Simulation summary

Task: estimate the HSE06 ΔSCF on r2SCAN+rVV10 geometries result for a C atom (bonded to 3 H and C) of intact adsorbed EtSH on hydroxylated m-HfO2(-111) termination (per nm²: 2.3 terminal OH, 2.3 μ-OH, 2.3 H2O) (0.76 nm⁻² coverage) (remark: its lab check passed, but had no case like this).
Answer: BE(C 1s) relative to E_vac of the surface prior to adsorption (single-line experimental calibration) 290.15 eV